When Mn at the Co site of the Σ9 (221) symmetric tilt grain boundary about [1-10] in fluorite CoSi2 (0.79 solute atoms per nm²) is calculated with GGA-PBEsol (remark: not checked against measurements; a lower, rearranged form isn't counted), the segregation energy from the same sort of site in bulk CoSi2 (negative if bound) (most stable site) is -0.72 eV.